Computed values

r²SCAN predicts that Sr2Pt3Cu in R-3m has an absorptive part of the interband relative permittivity at 3 eV of 9.4 and an absorptive part of the interband relative permittivity at 5 eV of 5.4.
r²SCAN gives MgPd2Zn2 in C2/m an absorptive part of the interband relative permittivity at 3 eV of 6.9 and an absorptive part of the interband relative permittivity at 5 eV of 5.8.